Simulation summary

[PBEsol] Fe2Rh3Cu in P-3m1, (10-10) surface, 3.6 Å film (remark: doubtful: the cell's symmetry or starting geometry may have kept it from a lower structure): magnetic moment = 1.53 Bohr magnetons per atom
[MS1] Ag₂Mn₂Se₆Ti in No. 162: magnetic moment = 0.73 Bohr magnetons per atom